Simulation summary

* Br1 H1 I1 Y1 in #186, 2D sheet, 2 layers: HSE06+D3 (remark: doubtful) electron affinity 2.32 eV
* CdZn3Se2Te2 in P3m1, (11-20) surface, 10.5 Å film: HSE06 electron affinity 3.58 eV
* lanthanum copper oxide (LaCuO3) in #14, (001) face, 12.5 Å film: r²SCAN electron affinity 3.73 eV
* Ge2 Si1 Sn3(100) slab in #119, 6.5 Å film, hydrogen-capped: HSEsol electron affinity 3.25 eV
* Bi1 K1 Se1 Te1(11-20) slab in #160, 4.4 Å film: GAM electron affinity 2.74 eV
* lithium hexahydridoplatinate(IV) in #225, (111) face, 15.3 Å film: optB88-vdW electron affinity 3.18 eV
* CsCdAs, (100) film, about 9 Å thick (on the ordered crystal's own axes): GGA-PBEsol electron affinity 2.52 eV
* Na3VBr6 in C2, (100) surface, 6.7 Å film: r²SCAN+D3(BJ) (remark: doubtful: the cells may differ in a second way, such as a distortion that only some of them made, so their differences needn't come from the stated change) electron affinity 5.10 eV
* sodium yttrium thallium chloride (NaYTl2Cl6) in #148, (11-20) face, 11.3 Å film: LAK electron affinity 3.08 eV
* calcium cadmium iodide (Ca2CdI6) in #12, 2D sheet, 1 layer: rVV10 electron affinity 4.03 eV
* ordered MgSe0.5Te0.5(110) slab in #123, 8.6 Å film: HSE06 electron affinity 3.83 eV
* WMo2S5Te in Cm, sheet, 1 layer: r²SCAN+D3(BJ) (remark: doubtful) electron affinity 3.71 eV
* Cl1 H2 Y1(11-20) slab in #191, 7.6 Å film: LDA electron affinity 3.78 eV
* ordered Ga0.4Al0.6P0.2As0.8(010) slab in #44, 8.0 Å film: GGA-PBEsol electron affinity 4.26 eV
* RhAsS in P213, (001) surface, 11.5 Å film: r²SCAN electron affinity 4.76 eV
* strontium gallium aluminum sulfide (SrGaAlS4) in #125, (101) face, 9.2 Å film: LAK electron affinity 3.21 eV
* Ge1 Pt1 Te1(001) slab in #198, 9.4 Å film: r²SCAN electron affinity 4.72 eV
* barium zinc selenide (BaZnSe2) in #62, (001) face, 22.8 Å film: vdW-DF3-opt1 electron affinity 3.50 eV
* As1 B4 P2 Sb1(11-20) slab in #160, 8.4 Å film: HSE06 electron affinity 4.53 eV
* Bi2 S2 Se1, 2D sheet: PBEsol+D3(BJ) electron affinity 5.40 eV
* LiPF6 in Fm-3m, (001) surface, 14.6 Å film: optB88-vdW electron affinity 2.45 eV
* zirconium tin selenide (Zr2Sn3Se10) in #12, 2D sheet, 2 layers: HSE06+D3 electron affinity 5.14 eV
* ordered Sb2Se1.5Te1.5, 2D sheet: r²SCAN (remark: doubtful) electron affinity 4.55 eV
* silver copper fluoride (Ag2Cu3F8) in #12, (110) face, 10.2 Å film: GGA-PBEsol electron affinity 6.16 eV
* potassium platinum hydride (K2PtH4) in #136, (100) face, 8.3 Å film: TM electron affinity 1.78 eV
* Bi2SSe2 in Pnma, (010) surface, 6.1 Å film: GGA-PBEsol electron affinity 3.82 eV
* CuPt-ordered InP0.5As0.5(11-20) slab, 8.5 Å film: LDA electron affinity 4.30 eV
* radium silver tin selenide (RaAg2SnSe4) in #23, (100) face, 10.5 Å film: GGA-PBEsol (remark: doubtful: the cells may differ in a second way, such as a distortion that only some of them made, so their differences needn't come from the stated change) electron affinity 4.28 eV
* Br2 S2 Zr1, Vac_Zr[0] center in a sheet, 30-atom cell: GGA-PBEsol electron affinity 5.88 eV
* Ba1 Br2 H4 O2(001) slab in #15, 7.6 Å film: GGA-PBEsol electron affinity 2.05 eV
* ordered CdSe0.5Te0.5(100) slab in #129, 8.3 Å film: r²SCAN electron affinity 3.75 eV
* ordered W0.5Mo0.5S0.5Se1.5 in #11, 2D sheet, 1 layer: optB86b-vdW (remark: doubtful) electron affinity 4.01 eV